Simulation summary

r2SCAN gives an O atom (bonded to 3 Zn; 2.52 Å from the defect) at interstitial H (charge -1; as H on metal; nearest metals Ga at 1.6 Å, Zn at 1.7 Å, Zn at 2.8 Å, Ga at 3.1 Å and Zn at 3.4 Å) in a-GaZnO (Ga:Zn = 1:2) (remark: such values missed their lab check; a learned potential made the glass; usually not the lowest form at this charge; includes a lasting rearrangement of the glass) a C_Q(¹⁷O) of 5.32 MHz and an EFG tensor asymmetry of 0.81.